Computed values

the reaction CHNH2* → NH2* + CH* on Ru(0001) by harmonic transition-state theory on RPBE//rev-vdW-DF2 -> log10 of the forward rate constant in s⁻¹ (200 °C) 5.3, log10 of the forward rate constant in s⁻¹ (300 °C) 6.8, log10 of the forward rate constant in s⁻¹ (400 °C) 7.9, log10 of the backward rate constant in s⁻¹ (300 °C, per site at unit coverages) -0.3